With HSE, we obtain for Cl on O's site in amorphous In-Ga-Zn oxide (In:Ga:Zn = 10:1:1) (at an O site originally bonded to In at 2.01 Å, In at 2.12 Å, In at 2.14 Å) (remark: a learned potential made the glass; not checked against measurements; one site in one model; includes a lasting rearrangement of the glass) a Fermi level, counted upwards from the conduction band minimum, at which the ion takes two electrons and parts into a neutral O vacancy and a distant ion (charge +1) of 0.52 eV.
With harmonic transition-state theory on r2SCAN+rVV10//rev-vdW-DF2, we obtain for the decomposition of Al(CH₃)₃* to Al(CH₃)₂* + CH₃* on F-covered Al/Ir-terminated IrAl(110) at 9.8 F/nm² (periodic surface cell of 1.02 square nanometres) (remark: the same calculation in rev-vdW-DF2 missed its lab check on clean surfaces' barriers; the surface itself rearranges; the layer rearranges into a higher form than its reference, and a lower one may exist; an adsorbed state may be short-lived; it may split as it lands; the layer has a lower arrangement that the search missed; the search may have missed a lower arrangement of the layer; may include a further rebuilding of the surface; an earlier saddle may be higher) a log10 of the forward rate constant in s⁻¹ at 200 °C of 11.0, a log10 of the forward rate constant in s⁻¹ at 300 °C of 11.3 and a log10 of the forward rate constant in s⁻¹ at 400 °C of 11.5.
Calculations on an N atom (bonded to 1 Si at 1.89 Å and 3 Ga at 1.95 to 2.00 Å; bonded to the added Si; 1.3 Å into the GaN from the interface at the Ga face (0001) of GaN) at a Ga dangling bond (backed by three N) with Si in place of the Ga (charge 0; 0.6 Å into the GaN from the interface at the Ga face (0001) of GaN) in a stack of SiO2 on the polar faces of GaN with PBEsol ΔSCF on HSE06 geometries (remark: atoms' shifts narrowly missed their lab check; one small model of the interface) yield a N 1s core-level shift relative to the same atom in the defect-free structure of 0.15 eV, a contribution of initial-state effects to the nitrogen 1s XPS shift compared with the same atom without the defect of 0.26 eV and a contribution of final-state screening to the nitrogen 1s XPS shift compared with the same atom without the defect of -0.11 eV.
With r2SCAN+rVV10, we obtain for the removal of one surface atom as H2O(g) on anatase TiO₂(001) with 10.9 HF per nm² adsorbed on the clean surface (in-plane supercell area: 1.28 nm2) (remark: not checked against measurements; a rebuilt layer, which a real surface needn't reach; an upper bound; the starting surface has a lower form) a lowest-energy removal cost among the sites examined, any ligands taken off the surface of 0.61 eV.
With HSE, we obtain for Zr on Si's site next to interstitial Cu in alpha-quartz SiO2 (P3221) (charge 0, spin 1/2, about C1 symmetry, nucleus: O with 1 Si at 1.59 Å and 1 Zr at 2.00 Å, 2.44 Å from the atom with the most spin) (remark: this charge is never the stable one) a p-orbital spin population in the atom's PAW sphere of 0.069 electrons.
With RPBE//rev-vdW-DF2, we obtain for the SiH₃Cl* → SiH₂Cl* + H* step on IrSi(011) with Si termination, axes b < a < c, and 19.1 Ir per nm² preadsorbed (periodic surface cell of 1.57 square nanometres) (remark: an adsorbed state may be short-lived; the saddle is mainly another motion than the bond's breaking) an E_a,rev (from separately adsorbed products) of 1.90 eV.
Calculations on a Si atom (in Cl3Si; bonded to 3 Cl, and to O of the surface) of reacted SiCl4 (split into Cl3Si (on Hf and O) and Cl (on Hf)) on fluorinated monoclinic HfO₂(001) surface with 7.6 bridging F atoms per nm² (adsorbate coverage of 0.95 per nm²) with r2SCAN on r2SCAN+rVV10 geometries (remark: one of several forms of this termination; the surface is metastable, as it has a lower form; other products may be lower) yield a net Bader charge of the silicon atom in the ground state of 2.98 e, a Bader charge on core-ionised Si, counting the hole's positive charge of 2.59 e and a Bader electrons gained by the adsorbate upon core-hole creation (overestimates the charge transfer) of 0.30.
With GGA-PBEsol, we obtain for the band of the C-O stretch of O bonded to C and two Mo (the lower in wavenumber of 2 such; one mode per cell) at the reacting site after the step W(CO)6 → W(CO)5* + CO* on bare Mo(110) surface (slab model with a cell area of 1.1 nm²) (remark: not checked against measurements; the product may have lower forms) an out-of-plane IR intensity per cell of 0.9 km/mol.